First-principles data

lone W ad-atom directly on TiC(100), with no layer in between / r²SCAN+rVV10 (remark: this method missed its lab check on metal adatoms) / adsorption energy relative to the free atom (negative = bound): -4.917 eV
Zn_1 on Mg(0001) / r²SCAN+rVV10 (remark: this method missed its lab check on metal adatoms) / adsorption energy relative to the free atom (negative = bound): -0.616 eV